We ran r²SCAN+rVV10 on the reaction 2 N (adatoms) → N2(g) (desorption of a group V dimer) at two adatoms in neighbouring hollows (bare N and bare N) on clean GaN(0001) with N adatoms, strained by −1.5% in its plane (not counting the cost of moving one adatom there from the 2×2 pattern, 1.02 nm² cell) and found that its ZPE(separated products) − ZPE(initial state) is -0.06 eV.

We ran PBEsol on HSE06 geometries on the magnesium-vacancy pair (Mg_B–V_N) in hexagonal BN (at the measured lattice, charge -1, spin 1/2, about Cs symmetry, nucleus: N with 3 B at 1.43 to 1.46 Å, 1.46 Å from the atom with the most spin, mean of 2 alike) and found that its ¹⁴N Fermi contact hyperfine constant is -2.25 MHz, its ¹⁴N dipolar HFCC A_dip (A∥ = A_iso + 2A_dip) is 0.47 MHz, its e²Qq/h (¹⁴N) is -0.52 MHz and its spin density integrated over the atom's Voronoi cell is 0.012 electrons.

When orthorhombic Pmc2₁ MgZnO2 with Sb at 1.3×10²¹ cm⁻³ on 6.25% of Zn sites (ordered-alloy crystal, periodically repeated neutral dopant, fixed undoped r2SCAN cell, mirror-only (m) site, no spin–orbit coupling) is calculated with r2SCAN (remark: the same calculation in HSE06 missed its lab check; another form is close in energy, and other methods may prefer it), the computed Δ(EC − EV) on doping for the host-like band edges is 0.363 eV.

When Pca2₁ HfO2 with Sr on 3.12% and Ta on 6.25% of the cation sites (fully relaxed Hf29Ta2SrO64 supercell, one special quasi-random structure) is calculated with LDA (remark: not checked against measurements), the computed band gap (counting any defect levels) is 3.64 eV.

When gaseous Ga(allyl)Me2 (name: (allyl)dimethylgallium) is calculated with binary-encounter-Bethe (BEB) theory on G0W0 levels//ωB97X-D3(BJ) (remark: not checked against measurements), the electron-impact TICS at 10 eV is 0.282 Å², the electron-impact TICS at 12 eV is 1.03 Å², the electron-impact TICS at 15 eV is 2.88 Å², the electron-impact TICS at 20 eV is 7.01 Å², the electron-impact TICS at 30 eV is 12.7 Å² and the electron-impact TICS at 50 eV is 17.2 Å².

When wurtzite Zn0.67Mg0.33O with Ga on 4.17% of the cation sites and compensating vacancies on 2.08% of the cation sites (stress-free, one quasi-random Zn29Mg16Ga2O48 cell, uniform polarization reversal through the layered hexagonal structure) is calculated with HSE06 on r²SCAN+rVV10 geometries, the computed band gap (at the transition state) is 3.25 eV.

When a Ga atom (bonded to 5 O; to 4 O without the defect; 3.44 Å from the defect) at an O vacancy (charge +2; the missing O was bonded to 2 In and 2 Zn; nearest metals Zn at 1.8 Å, Zn at 2.0 Å, In at 2.4 Å, In at 2.4 Å and Ga at 3.1 Å) in amorphous InGaZnO_x (In/Ga/Zn molar ratio 5/1/3) is calculated with r2SCAN (remark: not checked against measurements; a learned potential made the glass; includes a lasting rearrangement of the glass; without the cell's charged background, about 0.2 eV higher per unit of positive charge; with the core hole its sign may differ), the initial-state contribution to the Ga 1s binding energy shift from the average over Ga atoms in the defect-free film is -0.10 eV and the initial-state Ga 1s core-level binding energy shift relative to the same atom in the defect-free structure is -0.30 eV.

When the reaction CH3(g) + H* → CH4(g) (abstraction by a radical) at a surface N adatom on H-covered 2×2 AlN(0001) with adsorbed N adatoms (surface cell area 1.00 nm²) is calculated with r²SCAN+rVV10, the net Bader charge of the reacting N atom at the saddle point is -1.83 e, the net Bader charge of the reacting H atom at the saddle point is 0.24 e and the net Bader charge of the reacting C atom at the saddle point is -0.10 e.

We ran ωB97X-D3(BJ) on the gas-phase reaction SiH2(N(CH3)2)(OCH3) + CH3OH → SiH(N(CH3)2)(OCH3)2 + H2 and found that its activation entropy ΔS‡ at 298 K and 1 bar for the singlet pathway from isolated reactants is -173.9 J/(mol K) and its ΔE_ZPE (singlet TS minus separated reactants) is -3.8 kJ mol⁻¹.

We ran r²SCAN ΔSCF on HSE06 geometries on a Si atom (bonded to 1 O at 1.68 Å, 2 Si at 2.34 to 2.46 Å and 1 Ge at 2.44 Å; 1.4 Å from the defect's centre; 0.9 Å into the amorphous SiO2 from the interface) at an O vacancy (charge 0; 1.8 Å into the amorphous SiO2 from the interface) in a stack of SiO2-capped Si0.75Ge0.25(001) pseudomorphically strained to silicon (remark: atoms' shifts narrowly missed their lab check; one small model of the interface; the alloy is an ordered stand-in; the frozen core made Si's shifts 12% too large in test molecules) and found that its Si 2p chemical shift relative to the same atom in the absence of the defect is -0.69 eV.

We ran r²SCAN+rVV10 on a single Zr adatom at an A step (with a square microfacet) of Cu(111) (remark: this method missed its lab check on metal adatoms; one such structure, met by chance) and found that its E_ads relative to the isolated atom, incorporated or surface-restructured configuration is -5.553 eV.

When a Pca2_1 Hf0.5Zr0.5O2 (111) slab in vacuum (6 cation layers) (polar axis c, Hf and Zr in alternate planes, with 1 × (OH⁻ added on the positive face and H⁺ added on the negative face), doped with 1 Ti for Hf per 45 Å² cell, dopants in the outermost cation layer at the polarization's negative face) is calculated with r²SCAN+rVV10 (remark: not checked against measurements), the average bond-vector distortion on doping, cation layer 1 counted from the P⁺ face is 0.00 angstrom, the average bond-vector distortion on doping, cation layer 2 counted from the P⁺ face is 0.00 angstrom, the average bond-vector distortion on doping, cation layer 3 counted from the P⁺ face is 0.00 angstrom, the average bond-vector distortion on doping, cation layer 4 counted from the P⁺ face is 0.00 angstrom, the average bond-vector distortion on doping, cation layer 5 counted from the P⁺ face is 0.02 angstrom and the average bond-vector distortion on doping, cation layer 6 counted from the P⁺ face is 0.10 angstrom.

When Mg on Ge's site in diamond-cubic Ge (Fd-3m) (at the measured lattice, charge -1, spin 1/2, about Cs symmetry, nucleus: Ge with 4 Ge at 2.42 to 2.45 Å, 2.42 Å from the atom with the most spin) is calculated with DD-PBE0 on HSE06 geometries (remark: not fully relaxed; probably depends on the cell's size; sensitive to the k-mesh; the isotropic part lacks core polarization), the isotropic ⁷³Ge hyperfine constant is 1.34 MHz and the anisotropic ⁷³Ge hyperfine coupling constant b (A∥ = a + 2b) is -0.78 MHz.

When gaseous Fe(iPr-amd) (name: (N,N'-diisopropylacetamidinato)iron) is calculated with G0W0@ωB97X-D3(BJ)//ωB97X-D3(BJ) (remark: not checked against measurements; a ground state's spin is unsure), the electron binding energy of occupied level 13, numbered downward from the highest with degenerate levels taken together is 12.5 eV, the electron binding energy of occupied level 14, numbered downward from the highest with degenerate levels taken together is 12.5 eV, the electron binding energy of occupied level 15, numbered downward from the highest with degenerate levels taken together is 12.5 eV, the electron binding energy of occupied level 16, numbered downward from the highest with degenerate levels taken together is 12.6 eV, the electron binding energy of occupied level 17, numbered downward from the highest with degenerate levels taken together is 12.8 eV and the electron binding energy of occupied level 18, numbered downward from the highest with degenerate levels taken together is 12.9 eV.

We ran ωB97M-V/C-PCM//B3LYP-D4 on the H3PO4 etching step on SiF2-O in the SiF2O(SiH2O)3 ring model of SiO2, cleaving its Si-O bond in water (associative pathway, 3 additional explicit waters, etchant concentration 1 mol/L) (remark: this method missed its lab check; a structure keeps a stray imaginary mode) and found that its Gibbs free energy of the second transition state (H transfer) relative to the separated reactants at 25 °C is 62.9 kJ mol⁻¹.

When the reaction MoH2(EtCp)2* → MoH2(cyclo[C(CHCH3)CHCHCHCH])(EtCp)* + H* on Mo(110) is calculated with r²SCAN+rVV10//rev-vdW-DF2 (remark: the same calculation in rev-vdW-DF2 missed its lab check; an adsorbate's ring lies on the surface, and has nearly left its metal; it probably has a faster way to split), the transition-state energy relative to the adsorbed reactant is 0.30 eV.

We ran r²SCAN+rVV10 on single Re atom on free-standing monolayer 1H-MoTe2 with one Te of the top layer substituted by O (at the top of the penetration barrier) and found that its z − z_mid, with z_mid the mid-plane of the sheet is -1.34 angstrom, its electrons lost by Re according to Bader charge analysis is 0.08 e, its Hirshfeld magnetic moment of Re is 0.21 Bohr magnetons, its total magnetization is 1 Bohr magnetons, its shortest Re–Mo distance d_min is 2.18 angstrom and its shortest Re–Te distance d_min is 2.56 angstrom.

When an O atom (bonded to 1 In and 2 Ga at 1.84 to 2.43 Å) in amorphous InGaZnO_x (In/Ga/Zn molar ratio 2/3/1) (quenched sample no. 6, free of defects) is calculated with r²SCAN with semicore states (remark: such values missed their lab check; a learned potential made the glass), the ¹⁷O quadrupole coupling C_Q (eQV_zz/h) is 6.09 MHz.

We ran rev-vdW-DF2 on r²SCAN+rVV10 geometries on the reaction La-O + HCl → La-Cl + H-O of one molecule with one La-O bond in amorphous La2Si2O7 (lowest found in a search over such bonds) (remark: the same calculation in r2SCAN+rVV10 missed its lab check on reaction energies; a learned potential made the glass; the search is unsure in glasses with a metal; the attacked bond doesn't fully break) and found that its energy change on reaction, starting from the free gas and the gas-free glass (negative when favoured) is -1.70 eV.

When Mn at the grain boundary of a Σ3 (112)[1-10] symmetric tilt bicrystal of fcc Ir (dopant on Ir site, 2.76 dopant atoms/nm²) is calculated with r²SCAN + Landauer transport (remark: this method missed its lab check on pure metals' clean boundaries; what a magnetic solute adds depends strongly on the functional; may not be converged), the specific resistance for spin-up electrons is 1.37 fΩ m² and the specific resistance for spin-down electrons is 1.47 fΩ m².

We ran HSE06 on interstitial O near the interfaces of the Si(001)/SiO2/Hf0.5Zr0.5O2 stack (0.9 Å into the amorphous SiO2 film, measured from interface 1 (top (001) surface of Si in contact with SiO2), bonds to Si: 2 at charge +1, 2 at charge -2) (remark: one site in one model; one charge is only metastable; its rebonding leaves an atom further out short of a bond; the defect moves or rebonds away from this site; not converged with the cell's size; its depth differs with its charge; this method missed its lab check; includes rebonding) and found that its mass-weighted structural difference between the equilibrium geometries in charge states -1 and -2 is 23.6 amu^½ Å.

When a Ga atom (bonded to 4 O; 3.07 Å from the defect) at interstitial H (charge -1; as H on metal; nearest metals Zn at 1.6 Å, Ga at 1.9 Å, Ga at 3.0 Å, Ga at 3.1 Å and Ga at 3.2 Å) in amorphous In-Ga-Zn oxide (In:Ga:Zn = 1:2:1) is calculated with r2SCAN (remark: such values missed their lab check; a learned potential made the glass; usually not the lowest form at this charge), the ⁷¹Ga quadrupole coupling constant (C_Q) is 22.8 MHz and the electric-field-gradient (EFG) asymmetry η is 0.14.

We ran HSE06 (relaxed in HSE06) on V_O in amorphous Ga-Sn-O (Ga:Sn = 1:1 at. ratio) (EF − E_CBM = 0, Δμ = 0 with respect to ½O2) (remark: a learned potential made the glass; not checked against measurements) and found that its standard deviation of the site-dependent formation energy for the charge state q = +2 is 0.83 eV.

When an MFM capacitor at 0 V (ferroelectric: Pca21 Hf0.5Zr0.5O2 (111), both electrodes: Ir (111)) (6 cation planes thick, ordered alloy, fcc Ir strained to fit the film, abrupt single-domain model, polarization counted from cubic fluorite, with 1/2 F added for each outermost cation at its top interface, polarized away from the top interface) is calculated with RPBE on r²SCAN+rVV10 geometries (remark: not checked against measurements), the ΔΦBn (top interface, vs. stoichiometric interface) is 0.20 eV.